Formula; Space group; System; Functional; Result; experiment
Li3NbS3Te; R3m, No. 160; +2% biaxial strain in the (0001) plane, other dimensions held; r2SCAN meta-GGA; "minimum optical phonon frequency ω_min at the Γ point (imaginary modes negative) 60.29 cm⁻¹; orientationally averaged electronic relative permittivity εr,∞ 3.259; mean long-wavelength refractive index 1.805; birefringence (ne − no) 0.091"; -
Ru3PtGeSi3; P4mm; -; PET-MAD-S 1.6 (machine-learned potential); minimum optical phonon frequency ω_min at the Γ point (imaginary modes negative) 47.63 cm⁻¹; -
HfTa; Fd-3m; on the lattice of HfW; HSE06 hybrid DFT; minimum optical phonon frequency ω_min at the Γ point (imaginary modes negative) -85.80 cm⁻¹; -
NaAlO2; I-42d; on the lattice of NaGaO2; r2SCAN meta-GGA; "minimum optical phonon frequency ω_min at the Γ point (imaginary modes negative) 105.4 cm⁻¹; orientationally averaged electronic relative permittivity εr,∞ 2.517; mean long-wavelength refractive index 1.587; birefringence (ne − no) 0.019"; unstrained NaAlO2 (Pna21): refractive index = 1.566 (at 589 nm)
AsBaGeRh2; I4mm, No. 107; -1.5% biaxial strain in the (001) plane; DFT (PBEsol); minimum optical phonon frequency ω_min at the Γ point (imaginary modes negative) 85.07 cm⁻¹; -
Br6Ca2Sr; P-62m, No. 189; -; MACE-MPA-0+D3(BJ) (machine-learned potential); minimum optical phonon frequency ω_min at the Γ point (imaginary modes negative) -67.73 cm⁻¹; -
Ge2TaTi; Pmmm, No. 47; -; DFT (PBEsol); minimum optical phonon frequency ω_min at the Γ point (imaginary modes negative) 96.20 cm⁻¹; -
CaCd2Te5Zn2; R3m, No. 160; -0.75% uniaxial strain along [0001]; HSE06 hybrid DFT; minimum optical phonon frequency ω_min at the Γ point (imaginary modes negative) 13.22 cm⁻¹; -
Zr2Si; I4/mcm; +1.6% biaxial strain in the (001) plane; PET-OMat-S (machine-learned potential); minimum optical phonon frequency ω_min at the Γ point (imaginary modes negative) 137.0 cm⁻¹; -
Mg3Hf2TiIr3Ga3; Imm2; +1.2% biaxial strain in the (001) plane; DFT (PBEsol); minimum optical phonon frequency ω_min at the Γ point (imaginary modes negative) 59.78 cm⁻¹; -
CSi3; R3m, No. 160; -; r2SCAN meta-GGA; minimum optical phonon frequency ω_min at the Γ point (imaginary modes negative) 101.3 cm⁻¹; -
F6PbSr; R-3, No. 148; -; HSE06 hybrid DFT; minimum optical phonon frequency ω_min at the Γ point (imaginary modes negative) 15.40 cm⁻¹; -